Simulation summary

BaCoN [Cmcm] by r2SCAN → E_f -0.53 eV atom⁻¹
Ca3YCoHf6Ti5O28 [P1] by r2SCAN+rVV10 → E_f -3.52 eV atom⁻¹
Hg2GaCl5 [P2/c] by r2SCAN+rVV10 → shear modulus G 6 GPa, tensile modulus 16 GPa
ThHfZr4Ge2O16 [P2] by r2SCAN → shear modulus G 55 GPa, tensile modulus 150 GPa
Cu3PdO4 [P42/m], temperature: 300 by Boltzmann equation in PET-MAD, on a structure that the potential relaxed and DFT didn't → coherence (tunnelling) conductivity normalised to total κL at 300 K (BTE, MLIP force constants) 4.33 %, MLIP-BTE ratio of four-phonon to total scattering for heat-conducting modes at T = 300 K 4.8 %, MLIP-BTE mean free path Λ50 at 50% thermal conductivity accumulation at 300 K 41.7 nm, aa component of the lattice thermal conductivity tensor at 300 K (phonon Boltzmann equation, ML interatomic potential) 9.13 W/m·K, b-axis lattice thermal conductivity at 300 K (machine-learned interatomic potential, phonon BTE) 9.13 W/m·K, lattice contribution to the c-axis thermal conductivity at 300 K from Boltzmann transport theory with a machine learning potential (MLP) 8.61 W/m·K
BaAs2O6 [P-31m] by r2SCAN → net spin moment 0.00 μB per atom
c-zirconium(IV) nitride [I-43d] by r2SCAN → theoretical VBM–CBM gap 1.01 eV [experimental value: band gap 1.6 eV (cubic Th3P4 type, direct; spectroscopy combined with theory, soft X-ray spectroscopy)]
mitrofanovite Pt3Te4 [R-3m], spin-orbit: if heavy by Ziman's formula (on r2SCAN's electron-phonon coupling, with PBEsol's spin-orbit correction) → (1/ρ)(dρ/dT) of the phonon-limited resistivity at 300 K in r2SCAN with any SOC correction 0.348 % per K
RhGa6 (001) surface [Ccce] by r2SCAN → surface energy σ 0.68 J/m2
Ti2TeO6 [Pbcn] by HSE06 → theoretical VBM–CBM gap 3.54 eV
Li6Os8Rh7 [P-3m1] by r2SCAN (remark: the magnetic order is undecided) → maximum atomic magnetic moment μ_max 0.38 μB, spontaneous magnetization 0.01 T, modulus of the electron spin polarization P(EF) 3 %, energy change from FM to the most stable non-FM ordering -3 meV per magnetic atom
CaLa2Y [R-3m] by r2SCAN → E_f 0.04 eV atom⁻¹
K2LiVO4 [P21/c] by HSE06 → theoretical VBM–CBM gap 5.63 eV
MgSi2H2Br2 [R-3m], temperature: 300 by Boltzmann equation in r2SCAN+rVV10 → orientation-averaged phonon thermal conductivity at 300 K from r²SCAN Boltzmann transport calculations 4.43 W/m·K, r2SCAN+vdW average phonon linewidth-to-frequency ratio at 300 K 4.3 %, fractional contribution of intermode tunnelling to κph at T = 300 K from the phonon Boltzmann equation in r2SCAN 6.00 %
Ge4Te3Se [R-3m] by Boltzmann equation in r2SCAN+rVV10 → fractional contribution of intermode tunnelling to κph at T = 300 K from the phonon Boltzmann equation in r2SCAN 6.67 %, ratio of maximum to minimum directional lattice thermal conductivity at 300 K from the Boltzmann transport equation with the r2SCAN functional 6.82, r2SCAN BTE phonon thermal conductivity κph in the direction of poorest heat conduction at 300 K 0.67 W/m·K, ⟨Γ/ω⟩ (phonon BTE, r2SCAN, 300 K) 1.63 %, orientation-averaged phonon thermal conductivity at 300 K from r²SCAN Boltzmann transport calculations 3.28 W/m·K
K14TlY10Sc5S30 [C2] by HSE06 → theoretical VBM–CBM gap 3.09 eV